Calculated properties

Task: estimate the r2SCAN result for orthorhombic Sr2CuZnGa2 intermetallic [Ibam, orthorhombic] (remark: metallic, and in good metals electrons carry most of the heat).
Answer: Pugh's ratio B/G 1.65, longitudinal wave velocity 3.79 km/s, speed of sound (transverse waves) 2.20 km/s, mean sound speed 2.44 km/s, Debye temperature (ΘD) 252 K and κL,min 0.55 W m⁻¹ K⁻¹

Task: estimate the r2SCAN result for tetragonal Hf2WGa2 intermetallic [P4/mbm, tetragonal] (remark: metallic, and in good metals electrons carry most of the heat).
Answer: Pugh's ratio B/G 1.64, longitudinal wave velocity 4.81 km/s, speed of sound (transverse waves) 2.79 km/s, mean sound speed 3.10 km/s, Debye temperature (ΘD) 356 K and κL,min 0.86 W m⁻¹ K⁻¹

Q: What does r2SCAN give for triclinic YMg2Co intermetallic [P-1, triclinic] (remark: metallic, and in good metals electrons carry most of the heat)?
A: The Pugh's ratio B/G is 2.59, the longitudinal wave velocity is 4.40 km/s, the speed of sound (transverse waves) is 2.22 km/s, the mean sound speed is 2.49 km/s, the Debye temperature (ΘD) is 267 K and the κL,min is 0.64 W m⁻¹ K⁻¹.

Task: estimate the r2SCAN result for tetragonal strontium calcium silicide Sr4CaSi3 [I4/mcm, tetragonal] (remark: metallic, and in good metals electrons carry most of the heat).
Answer: Pugh's ratio B/G 1.39, longitudinal wave velocity 4.75 km/s, speed of sound (transverse waves) 2.88 km/s, mean sound speed 3.18 km/s, Debye temperature (ΘD) 300 K and κL,min 0.59 W m⁻¹ K⁻¹

Q: What does r2SCAN give for tetragonal zirconium niobium germanide Zr2NbGe [P4/mmm, tetragonal] (remark: metallic, and in good metals electrons carry most of the heat)?
A: The Pugh's ratio B/G is 2.59, the longitudinal wave velocity is 5.10 km/s, the speed of sound (transverse waves) is 2.57 km/s, the mean sound speed is 2.88 km/s, the Debye temperature (ΘD) is 320 K and the κL,min is 0.79 W m⁻¹ K⁻¹.

Q: What does r2SCAN give for tetragonal tungsten aluminum phosphide WAlP [I4mm, tetragonal] (remark: metallic, and in good metals electrons carry most of the heat)?
A: The Pugh's ratio B/G is 1.20, the longitudinal wave velocity is 6.39 km/s, the speed of sound (transverse waves) is 4.02 km/s, the mean sound speed is 4.42 km/s, the Debye temperature (ΘD) is 547 K and the κL,min is 1.4 W m⁻¹ K⁻¹.

Task: estimate the r2SCAN result for orthorhombic TlBa2LaCu2O7 [Pmm2, orthorhombic].
Answer: Pugh's ratio B/G 2.05, longitudinal wave velocity 4.98 km/s, speed of sound (transverse waves) 2.71 km/s, mean sound speed 3.02 km/s, Debye temperature (ΘD) 365 K and κL,min 0.95 W m⁻¹ K⁻¹

Q: What does r2SCAN+U+rVV10 give for triclinic C4H4Mn3O10P2 [P-1, triclinic]?
A: The Pugh's ratio B/G is 2.27, the longitudinal wave velocity is 5.17 km/s, the speed of sound (transverse waves) is 2.72 km/s, the mean sound speed is 3.04 km/s, the Debye temperature (ΘD) is 412 K and the κL,min is 1.2 W m⁻¹ K⁻¹.

Task: estimate the r2SCAN result for samsonite (Ag4MnSb2S6).
Answer: Pugh's ratio B/G 2.24, longitudinal wave velocity 3.58 km/s, speed of sound (transverse waves) 1.90 km/s, mean sound speed 2.12 km/s, Debye temperature (ΘD) 226 K and κL,min 0.53 W m⁻¹ K⁻¹

Q: What does r2SCAN+U give for rhombohedral MnTi(BO3)2 [R-3, rhombohedral]?
A: The Pugh's ratio B/G is 1.98, the longitudinal wave velocity is 8.24 km/s, the speed of sound (transverse waves) is 4.53 km/s, the mean sound speed is 5.05 km/s, the Debye temperature (ΘD) is 708 K and the κL,min is 2.1 W m⁻¹ K⁻¹.

Task: estimate the r2SCAN result for monoclinic Ca5Al2Si3O14 [C2/c, monoclinic].
Answer: Pugh's ratio B/G 1.68, longitudinal wave velocity 9.09 km/s, speed of sound (transverse waves) 5.23 km/s, mean sound speed 5.81 km/s, Debye temperature (ΘD) 792 K and κL,min 2.3 W m⁻¹ K⁻¹

Q: What does r2SCAN+U give for trigonal BaMn(SO4)2 [P321, trigonal]?
A: The Pugh's ratio B/G is 1.23, the longitudinal wave velocity is 4.23 km/s, the speed of sound (transverse waves) is 2.64 km/s, the mean sound speed is 2.91 km/s, the Debye temperature (ΘD) is 356 K and the κL,min is 0.89 W m⁻¹ K⁻¹.